DFT results

r2SCAN+rVV10 predicts that LiY3Te4 (No. 139) has a shear modulus of 32 GPa and an elastic modulus of 82 GPa.
r2SCAN gives Sm4N2S3 (No. 12) a shear modulus of 43 GPa and an elastic modulus of 109 GPa.
r2SCAN+rVV10 predicts that CaBi2O6 (P-31m) has a shear modulus of 45 GPa and an elastic modulus of 117 GPa.
r2SCAN predicts that La4Pd5Cu2 (P2/m) has a shear modulus of 24 GPa and an elastic modulus of 66 GPa.
r2SCAN+rVV10 gives zinc azide (Zn(N3)2) (No. 5) a shear modulus of 8 GPa and an elastic modulus of 21 GPa.
r2SCAN predicts that LaRhSn (No. 189) has a shear modulus of 33 GPa and an elastic modulus of 90 GPa.
r2SCAN gives BaAu3Zn2 (No. 63) a shear modulus of 22 GPa and an elastic modulus of 60 GPa.
r2SCAN+rVV10 gives SrZr4Te8 (No. 12) a shear modulus of 17 GPa and an elastic modulus of 43 GPa.